First-principles data

Sc3Pd2Cu in P-3m1 (on the lattice of Sc3Au2Cu) was studied in MACE-MPA-0 (machine-learned potential), where its Voigt–Reuss–Hill shear modulus equals 32.88 GPa, its E_VRH equals 85.28 GPa, its elastic constant C11 equals 115.3 GPa, its elastic constant C12 equals 48.93 GPa, its elastic constant C13 equals 46.73 GPa and its elastic constant C33 equals 114.4 GPa.

Within HSE06+D3, CF2OS in P21/c (-1.5% biaxial strain in the (010) plane) is found to have a theoretical band-gap energy of 5.0 eV.

Within GGA-PBEsol, Ba₂FePtO₆ in Fm-3m (+1.6% biaxial strain parallel to (110)) is found to have a DOS within ~0.2 eV of EF of 0.488 states/eV per atom, a spin polarization near EF of -13.85 %, a maximum spin magnetic moment on a single atom of 3.471 μB, an elastic strain energy of 5.060 meV atom⁻¹ and a mean in-plane stress (negative in compression) of 4.101 GPa.

KLaHfTiO₆ in F-43m was studied in GW (G₀W₀@r²SCAN), where its theoretical min. direct gap equals 4.030 eV.